Computed values

adsorbed Al(C₂H₅)₃ on NiAl(110) (mixed Al/Ni termination, PF₃ precoverage 2.1 nm⁻²) (0.94 nm² surface supercell) was studied in r²SCAN+rVV10//rev-vdW-DF2 (remark: the same calculation in rev-vdW-DF2 missed its lab check on clean surfaces), where its adsorption energy ΔE_ads (exothermic negative) equals -1.30 eV and its change in adsorbate binding energy from the clean surface (positive = weakened, negative = strengthened) equals 0.08 eV.